Computed values

## a-InGaZnO (In:Ga:Zn = 1:1:4), Zn atom (bonded to 4 O; 3.82 Å from the defect) at an O vacancy with one H 3.8 Å away (charge -1; as H on metal; the missing O was bonded to 1 In, 1 Ga and 2 Zn; the metals nearest to the vacant site are Zn at 1.6 Å, In at 1.6 Å, Zn at 2.1 Å, Zn at 2.4 Å and Ga at 2.9 Å)
r²SCAN results
remark: such values missed their lab check; a learned potential made the glass; it may ionize in a larger cell; metals trap two of the electrons, and in HSE06 such forms are almost never as stable as charge +1
nuclear quadrupole coupling constant C_Q of ⁶⁷Zn: -15.0 MHz
electric field gradient asymmetry parameter: 0.67

## amorphous Ga-Zn mixed oxide with a molar Ga-to-Zn ratio of 1:5, Zn atom (bonded to 4 O; 2.45 Å from the defect) at interstitial H (charge +1; as a hydroxyl; nearest metals Zn at 2.4 Å, Zn at 2.5 Å, Zn at 2.6 Å, Zn at 2.8 Å and Zn at 2.8 Å)
LAK on r2SCAN geometries results
remark: such values missed their lab check; a learned potential made the glass
nuclear quadrupole coupling constant C_Q of ⁶⁷Zn: 17.5 MHz

## amorphous Ga-Zn oxide (Ga:Zn = 2:1), Zn atom (bonded to 4 O and 1 H; to 4 O without the defect; 1.75 Å from the defect) at interstitial H (charge -1; as H on metal; nearest metals Ga at 1.7 Å, Zn at 1.8 Å, Ga at 2.2 Å, Zn at 3.0 Å and Ga at 3.1 Å)
LAK on r2SCAN geometries results
remark: such values missed their lab check; a learned potential made the glass; usually not the lowest form at this charge
nuclear quadrupole coupling constant C_Q of ⁶⁷Zn: -9.4 MHz

## amorphous In-Zn oxide (In:Zn = 1:5), Zn atom (neighbours O at 1.87, 1.92, 2.11 and 2.17 Å; nearest metal Zn at 3.07 Å; 2.75 Å from the defect) at interstitial H (charge +1; as a hydroxyl; nearest metals Zn at 2.3 Å, Zn at 2.4 Å, Zn at 2.8 Å, Zn at 2.8 Å and Zn at 2.8 Å)
LAK on r2SCAN geometries results
remark: such values missed their lab check; a learned potential made the glass; the sign means little, as η is near 1
nuclear quadrupole coupling constant C_Q of ⁶⁷Zn: -41.1 MHz
electric field gradient asymmetry parameter: 0.93

## amorphous Ga-Zn mixed oxide with a molar Ga-to-Zn ratio of 1:1, Zn atom (bonded to 4 O; 3.33 Å from the defect) at interstitial H (charge -1; as a hydroxyl; nearest metals Zn at 2.4 Å, Ga at 2.4 Å, Zn at 2.4 Å, Zn at 2.6 Å and Ga at 3.2 Å)
LAK on r2SCAN geometries results
remark: such values missed their lab check; a learned potential made the glass; metals trap two of the electrons; includes a lasting rearrangement of the glass; the sign means little, as η is near 1
nuclear quadrupole coupling constant C_Q of ⁶⁷Zn: -22.9 MHz

## amorphous Ga-Zn oxide (Ga:Zn = 1:2), Zn atom (bonded to 4 O; 3.80 Å from the defect) at an O vacancy holding one H (charge -1; as H on metal; the missing O was bonded to 4 Zn; nearest metals Zn at 1.7 Å, Zn at 2.0 Å, Zn at 2.3 Å, Zn at 2.7 Å and Zn at 3.3 Å)
r²SCAN results
remark: such values missed their lab check; a learned potential made the glass; it may ionize in a larger cell; metals trap two of the electrons, and in HSE06 such forms are almost never as stable as charge +1; includes a lasting rearrangement of the glass
nuclear quadrupole coupling constant C_Q of ⁶⁷Zn: 31.6 MHz
electric field gradient asymmetry parameter: 0.78

## a-InGaZnO (In:Ga:Zn = 3:2:1), Zn atom (bonded to 4 O; to 5 O without the defect; 3.47 Å from the defect) at an O vacancy holding one H (charge -1; as H on metal; the missing O was bonded to 1 In and 2 Ga; nearest metals Ga at 1.8 Å, In at 2.4 Å, Ga at 2.8 Å, In at 3.4 Å and Ga at 3.5 Å)
HSE06 on r2SCAN geometries results
remark: such values missed their lab check; a learned potential made the glass; it may ionize in a larger cell; metals trap two of the electrons, and in HSE06 such forms are almost never as stable as charge +1
nuclear quadrupole coupling constant C_Q of ⁶⁷Zn: -27.6 MHz

## amorphous In-Zn mixed oxide with a molar In-to-Zn ratio of 2:1, Zn atom (neighbours O at 1.93, 1.99, 1.99 and 2.06 Å; nearest metal Zn at 2.92 Å; 2.44 Å from the defect) at interstitial H (charge +1; as a hydroxyl; nearest metals Zn at 2.4 Å, Zn at 2.6 Å, In at 2.7 Å, In at 2.9 Å and In at 2.9 Å)
LAK on r2SCAN geometries results
remark: such values missed their lab check; a learned potential made the glass; the sign means little, as η is near 1
nuclear quadrupole coupling constant C_Q of ⁶⁷Zn: 23.8 MHz
electric field gradient asymmetry parameter: 0.99